We ran MS2 on Rh2IrTi (P4/mmm) and found that its calculated energy band gap is 0.00 eV.

When the neutral V_{Zn} defect (site 1 of 3) in Zn5Pt6Zr (C2/m) (supercell size: 36 atoms, reference: pure elements) is calculated with BEEF-vdW (remark: doubtful: it includes the strain energy of another functional's geometry), the defect formation energy is 0.91 eV.

We ran optPBE-vdW on the Bi_{V} defect (site 1 of 3) in V3HfO8 (Pmmm) (substituted fraction x = 1/9) (remark: doubtful: it includes the strain energy of another functional's geometry) and found that its ΔE_sub is 3.94 eV.

We ran HISS on the (100) surface of Hf2N2Se (Immm) (12.4-Å-thick slab) and found that its electron affinity χ is 2.91 eV.

We ran PBEsol on a thin (010)-oriented layer of InTi4 (~8 Å thick ({001} of the parent tetragonal lattice), outermost In replaced by Sn) and found that its net magnetic moment μ is 0.19 Bohr magnetons per atom.

We ran PBEsol on the Ga_{Ge} defect (4-fold site) in AgNi4La2Ge3 (C222) (substituted fraction x = 1/9) and found that its average DOS within approximately ±0.4 eV of the Fermi level is 0.738 states/eV per atom.

We ran MS1 on the B_{C} defect (next to 2 Ta and 4 Ti) in Ta3Ti5C4 (Cm) (substituted fraction x = 1/8) and found that its average DOS within approximately ±0.4 eV of the Fermi level is 0.570 states/eV per atom.

When the Sb_{Te} defect in 1T-SiTe2 (substituted fraction x = 1/36) is calculated with rVV10 (remark: doubtful), the ΔE_sub is 0.51 eV.